Computed values

1. trigonal NaLiGeF₆ (space group P312): r²SCAN unsigned quadrupole coupling constant (QCC) of Li 0.010 MHz, highest zero-field quadrupole resonance frequency of the Li nuclei 0.005 MHz, Vzz(Ge) 0.78 ×10²¹ V/m², asymmetry parameter η of the Ge EFG tensor 0.00, unsigned quadrupole coupling constant (QCC) of Ge 3.72 MHz, highest zero-field quadrupole resonance frequency of the Ge nuclei 0.619 MHz
2. monoclinic TiTe₃ (space group P2₁/m): r2SCAN+rVV10 mean atomic volume 27.2 A^3/atom
3. tetragonal PdAg₉Au₂ (space group P4/mmm): r²SCAN nearest-neighbour Ag–Ag distance 2.86 angstrom, shortest Pd–Ag distance 2.86 angstrom, shortest Ag–Au distance 2.90 angstrom
4. monoclinic Al₂TeSeCl₂ (space group Cm): r2SCAN+rVV10 average electron effective mass 0.41 m₀
5. CaMgAsBr (space group R-3m): r2SCAN+rVV10 electron effective mass for density of states calculations 1.4 m₀, CB effective density of states at 300 K 4.2e+19 cm^-3, energy difference between the first and second conduction bands 0.46 eV, effective hole mass 1.2 m₀, hole density-of-states effective mass 2.8 m₀, valence-band effective DOS at 300 K 1.2e+20 cm^-3
6. monoclinic Li₂Fe₂Cl₇ (space group C2/m): r2SCAN+U+rVV10 shifted to the HSE06 gap long-wavelength refractive index 2.10, ion-clamped dielectric constant 4.39, n at 589 nm 1.45, optical birefringence (λ → ∞) 1.102, 589 nm birefringence 1.244, optical absorption edge at 1 μm⁻¹ (direct transitions only) 1.08 eV
7. tetragonal Cs₂MnF₅ (space group P4/mmm): r2SCAN+U m*h,∥c 1.0 m₀
8. monoclinic K₂Tl₂P₂S₆ (space group C2/m): r2SCAN+rVV10 effective hole mass parallel to b 0.88 m₀, hole effective mass at 3 degrees from the crystallographic a direction 1.0 m₀, mh* (3° from c*) 3.2 m₀
9. Bi2Se3 (space group P21/m): r2SCAN+rVV10 computed minimum direct band gap with spin-orbit coupling 0.63 eV; vs lab value: Bi2Se3 (tetradymite, R-3m): band gap 0.27 eV (298 K)
10. orthorhombic LiNi₂O₄ (space group Imma): r2SCAN + spin-orbit coupling spin-only saturation magnetization μ₀M_s 0.18 T
11. tetragonal Y₂Pt₃AgGe₄ (space group P4̄m2): r²SCAN incompressibility 133 GPa
12. rhombohedral Ca₃Zn₈Al (space group R3m): r²SCAN density of states at the Fermi level 0.39 per eV per atom